amorphous HfO2 with 6.7 OH/nm², reaction MoCl5 → MoCl4* + Cl* at a full inhibitor layer of bis(dimethylamino)dimethylsilane (bound by SiMe2(NMe2)2 + H* → SiC4H12N* + C2H7N; 1.7 per nm²), less one molecule per cell,, 1.19 nm² of surface per supercell / optB88-vdW//r2SCAN+rVV10 (remark: not checked against measurements; in the adsorbed product the ligand only bridges to the surface; one patch of a glass that a learned potential made) / reaction energy (from the separated reactants to the adsorbed products): -2.10 eV
clean Cu(111) surface, reaction RuO4 → RuO4* (between the inhibitors) at a full inhibitor layer of thiophene (bound by thiophene → C4H3S* + ½ H2; 4.7 per nm²), 1.48 nm² of surface per supercell / rev-vdW-DF2//r2SCAN+rVV10 (remark: not checked against measurements; the inhibitors move aside, over an unknown barrier) / reaction energy (from the separated reactants to the adsorbed products): -1.40 eV
clean TiN(100), reaction C4H12NSi* → CH3* + C3H9NSi* at a full inhibitor layer of bis(dimethylamino)dimethylsilane (bound by SiMe2(NMe2)2 → SiC4H12N* + C2H6N*; 1.1 per nm²), 1.78 nm² of surface per supercell / RPBE//r2SCAN+rVV10 (remark: r2SCAN+rVV10 missed its lab check on layers' densities and losses; the products may lie far above their lowest places) / reaction energy (to the adsorbed products): 1.54 eV
methylated amorphous SiO2 (a model of SiOCH), with 2.8 Si-CH3 and 1.4 OH per nm², carrying the product of O-H* + Ru(EtCp)(NC4H4) → O-Ru(EtCp)* + pyrrole, reaction Ru(EtCp)* + H2 → RuH* + EtCpH, 1.45 nm² cell / rev-vdW-DF2//r2SCAN+rVV10 (remark: not checked against measurements; one patch of a glass that a learned potential made; the reference surface relaxed to a lower form; the slab may have a lower form) / reaction energy (from the separated reactants to the separated products): 3.45 eV / reaction energy (from the separated reactants to the separated products, with the surface annealed): 3.34 eV
clean Ru(0001) surface, reaction [C4H9S]* + AlEt3 → Et* + [C4H9S]AlEt2 (AlEt3 = triethylaluminium) at a full inhibitor layer of butanethiol (bound by BuSH → C4H9S* + ½ H2; 5.7 per nm²), less one molecule per cell,, 1.57 nm² of surface per supercell / r2SCAN+rVV10 (remark: not checked against measurements) / reaction energy (from the separated reactants to the adsorbed products): 0.40 eV / reaction energy (from the separated reactants to the separated products): 1.28 eV
(2×1)-O/W(110) with 1/2 ML of O at 3-fold sites, reaction Ru(tmm)(CO)3 → C7H5O3Ru* + H* (by C-H scission, on the surface's metal atoms; Ru(tmm)(CO)3 = tricarbonyl(trimethylenemethane)ruthenium), 1.13 nm² of surface per supercell / rev-vdW-DF2//r2SCAN+rVV10 (remark: not checked against measurements) / reaction energy (from the separated reactants to the adsorbed products): -0.86 eV